We ran transition-state theory on rev-vdW-DF2//r2SCAN+rVV10 on isopropoxodimethylaluminium adsorbed on a full inhibitor layer of (dimethylamino)trimethylsilane (bound by SiMe3(NMe2) → SiC5H14N* + ½ H2; 2.0 per nm²), less one molecule per cell, on bare W(110) (1.48 nm² cell, gas at 10 Pa) (remark: not checked against measurements; with estimated vibrations) and found that its log10 of the equilibrium fractional coverage of the molecular (non-dissociated) precursor state at 250 °C, ignoring its reactions is 0.0.

We ran transition-state theory on r2SCAN+rVV10 on benzoic acid adsorbed on Ru (0001), bare (cell footprint 1.01 nm², gas pressure set to 10 Pa) and found that its log10 of the equilibrium fractional coverage of the molecular (non-dissociated) precursor state at 250 °C, ignoring its reactions is 0.0.

When tricarbonyl(2,3-dimethylbutadiene)ruthenium adsorbed on a full inhibitor layer of acetylacetone (enol) (bound by Hacac → C5H7O2* + ½ H2; 3.4 per nm²), less one molecule per cell, on clean (100)-oriented TiN surface (cell footprint 1.78 nm², gas pressure set to 10 Pa) is calculated with transition-state theory on rev-vdW-DF2//r2SCAN+rVV10 (remark: not checked against measurements; its electronic state is in doubt; with estimated vibrations), the log10 of the equilibrium fractional coverage of the molecular (non-dissociated) precursor state at 250 °C, ignoring its reactions is -11.6.

We ran transition-state theory on HSE06-D3(BJ)//r2SCAN+rVV10 on Mo(C6H6)2 adsorbed on a full inhibitor layer of (dimethylamino)trimethylsilane (bound by SiMe3(NMe2) + H* → SiC3H9* + C2H7N; 2.8 per nm²) on amorphous SiO₂ film surface with an areal OH density of 4.1/nm² (cell footprint 1.45 nm², gas pressure set to 10 Pa) (remark: not checked against measurements; a structure isn't fully relaxed; one patch of a glass that a learned potential made; the slab has a lower form; with estimated vibrations) and found that its log10 of the equilibrium fractional coverage of the molecular (non-dissociated) precursor state at 250 °C, ignoring its reactions is -7.1.

We ran transition-state theory on HSE06-D3(BJ)//r2SCAN+rVV10 on H2O adsorbed on a full inhibitor layer of (dimethylamino)trimethylsilane (bound by SiMe3(NMe2) + H* → SiC3H9* + C2H7N; 2.7 per nm²) on amorphous Al₂O₃ film surface with an areal OH density of 7.2/nm² (cell footprint 1.11 nm², gas pressure set to 10 Pa) (remark: r2SCAN+rVV10 missed its lab check on layers' densities and losses; one patch of a glass that a learned potential made; the slab has a lower form) and found that its log10 of the equilibrium fractional coverage of the molecular (non-dissociated) precursor state at 250 °C, ignoring its reactions is -5.7.

We ran transition-state theory on rev-vdW-DF2//r2SCAN+rVV10 on butylsilane adsorbed on Cu (111), bare (cell footprint 0.88 nm², gas pressure set to 10 Pa) (remark: this method missed its lab check on desorption) and found that its log10 of the equilibrium fractional coverage of the molecular (non-dissociated) precursor state at 250 °C, ignoring its reactions is -8.5.

We ran transition-state theory on HSE06-D3(BJ)//r2SCAN+rVV10 on H2 adsorbed on β-Si3N4(0001) with 6.0 OH and 6.0 NH per nm², carrying the product of Mo(CO)6 → Mo(CO)5* + CO (cell footprint 1.50 nm², gas pressure set to 10 Pa) (remark: not checked against measurements; the slab has a lower form) and found that its log10 of the equilibrium fractional coverage of the molecular (non-dissociated) precursor state at 250 °C, ignoring its reactions is -7.8.

We ran transition-state theory on HSE06-D3(BJ)//r2SCAN+rVV10 on (3-aminopropyl)triethoxysilane adsorbed on amorphous HfO₂ film surface with an areal OH density of 6.7/nm² (cell footprint 1.19 nm², gas pressure set to 10 Pa) (remark: not checked against measurements; one patch of a glass that a learned potential made) and found that its log10 of the equilibrium fractional coverage of the molecular (non-dissociated) precursor state at 250 °C, ignoring its reactions is 0.0.

When H2 adsorbed on a full inhibitor layer of hexafluoroacetylacetone (enol) (bound by Hhfac → C5HO2F6* + ½ H2; 2.6 per nm²) on Mo (110), bare (cell footprint 1.54 nm², gas pressure set to 10 Pa) is calculated with transition-state theory on rev-vdW-DF2//r2SCAN+rVV10 (remark: r2SCAN+rVV10 missed its lab check on layers' densities and losses), the log10 of the equilibrium fractional coverage of the molecular (non-dissociated) precursor state at 250 °C, ignoring its reactions is -7.2.